DFT results

LaMg$_3$(110) (Fm-3m) contact to YF$_3$(010) (Pnma) by r2SCAN+rVV10 with HSE06 band edges (remark: this method failed a lab check: a barrier's change between two metals on one substrate) -> electron barrier 2.59 eV, hole barrier 7.72 eV